Computed values

At the r2SCAN ΔSCF on r2SCAN+rVV10 geometries level, a surface N atom (bonded to 3 Ga, and to Hf of the adsorbate; 0.1 Å above the adsorbate-free surface's top heavy atom; one of 2 alike) beside the adsorbed product of the step HfCl4 → HfCl3* + Cl* on bare GaN(10-10) (coverage 1.01 per nm²) (remark: its lab check passed, but had no case like this; the product may have lower forms) shows a core-level N 1s binding energy (from the vacuum level of the adsorbate-free surface, calibrated to one measured line) of 401.77 eV, a core-level N 1s binding-energy shift (relative to the substrate's own line) of -0.02 eV, an initial-state part of the N 1s shift (relative to the substrate's own line) of -0.04 eV and a final-state (screening) part of the N 1s shift (relative to the substrate's own line) of 0.02 eV. According to PBEsol ΔSCF on r2SCAN+rVV10 geometries, an N atom (in a molecule with no bond to the surface; bonded to 2 C) of intact adsorbed imidazole on a-SiO2 with CH3 bonded to surface Si at 4.1 groups/nm² (coverage 0.69 per nm²) (remark: its lab check passed, but had no case like this; one small patch, and a learned potential made the glass) has a core-level N 1s binding energy (from the vacuum level of the adsorbate-free surface, calibrated to one measured line) of 403.09 eV. According to r2SCAN ΔSCF on r2SCAN+rVV10 geometries, a surface N atom (bonded to 2 H and Si, and to Zn of the adsorbate; level with the adsorbate-free surface's top heavy atom) beside intact adsorbed ZnMe2 on β-Si3N4(0001) with 6.0 NH2 and 6.0 NH per nm² (coverage 0.67 per nm²) (remark: its lab check passed, but had no case like this) has a core-level N 1s binding energy (from the vacuum level of the adsorbate-free surface, calibrated to one measured line) of 402.47 eV, a core-level N 1s binding-energy shift (relative to the substrate's own line) of 2.05 eV, an initial-state part of the N 1s shift (relative to the substrate's own line) of 1.32 eV and a final-state (screening) part of the N 1s shift (relative to the substrate's own line) of 0.73 eV. According to r2SCAN ΔSCF on r2SCAN+rVV10 geometries, an N atom (bonded to 2 H and C, and to Hf of the surface) of intact adsorbed (3-aminopropyl)triethoxysilane on hydroxylated m-HfO2(-111) with terminal and bridging OH coverages of 2.3 and 2.3 nm⁻² (coverage 0.76 per nm²) (remark: its lab check passed, but had no case like this; partly dissociated, with a bond stretched by over 18%; a bond of the surface opens) has a core-level N 1s binding energy (from the vacuum level of the adsorbate-free surface, calibrated to one measured line) of 404.96 eV. According to r2SCAN ΔSCF on r2SCAN+rVV10 geometries, an N atom (in C6H18HfN3; bonded to 2 C and Hf, and to Mo of the surface; one of 2 alike) of the adsorbed product of the step Hf(NMe2)4 → Hf(NMe2)3* + NMe2* on clean (110) surface of molybdenum (coverage 0.89 per nm²) (remark: its lab check passed, but had no case like this; the product may have lower forms) has a core-level N 1s binding energy (from the Fermi level, calibrated to one measured line) of 398.67 eV. At the HSE06 ΔSCF on r2SCAN+rVV10 geometries level, a surface N atom (bonded to 2 H and Al, and to Al of the adsorbate; accepting an H bond from N, donating 2 H bonds to N; 0.1 Å above the adsorbate-free surface's top heavy atom) beside intact adsorbed AlMe3 on NH2-terminated AlN(0001) with NH3 replacing NH2 on one in four of the top Al atoms (coverage 1.00 per nm²) (remark: its lab check passed, but had no case like this; the slab has an unscreened polarization field; the slab's own field lowers the top's lines by roughly 0.55 eV against the substrate's) shows a core-level N 1s binding energy (from the vacuum level of the adsorbate-free surface, calibrated to one measured line) of 401.97 eV and a core-level N 1s binding-energy shift (relative to the substrate's own line) of 1.21 eV. At the RPBE ΔSCF on r2SCAN+rVV10 geometries level, a surface N atom (bonded to 6 Ti; 2.3 Å below the surface's top heavy atom; one of 12 alike) of TiN(111), with a full layer of F in the places of the next N (remark: its lab check passed, but had no case like this; an idealized termination) shows a core-level N 1s binding energy (from the Fermi level, calibrated to one measured line) of 397.66 eV and a core-level N 1s binding-energy shift (relative to the substrate's own line) of 0.44 eV. At the PBEsol ΔSCF on r2SCAN+rVV10 geometries level, an N atom (in C6H17N2OZr; bonded to 2 C and Zr, and to Ga of the surface) of the adsorbed product of the step O-Zr(NEtMe)3* + H2O → O-Zr(NEtMe)2(OH)* + HNEtMe (earlier: Zr(NEtMe)4 binds at O-H and loses NEtMe as HNEtMe) on amorphous InGaZnO4 with 6.9 OH per nm² (coverage 0.86 per nm²) (remark: its lab check passed, but had no case like this; one small patch, and a learned potential made the glass; the surface is metastable, as it has a lower form; the product may have lower forms) shows a core-level N 1s binding energy (from the vacuum level of the adsorbate-free surface, calibrated to one measured line) of 403.59 eV. At the r2SCAN ΔSCF on r2SCAN+rVV10 geometries level, an N atom (in C12H31N4W; bonded to 2 C and W; accepting an H bond from O) of reacted W(NtBu)2(NMe2)2 (turned into C12H31N4W (with H from the slab, on O)) on amorphous Al2O3 with a surface OH density of 7.2 nm⁻² (coverage 0.45 per nm²) (remark: its lab check passed, but had no case like this; one small patch, and a learned potential made the glass; the surface is metastable, as it has a lower form; other products may be lower) shows a core-level N 1s binding energy (from the vacuum level of the adsorbate-free surface, calibrated to one measured line) of 403.46 eV.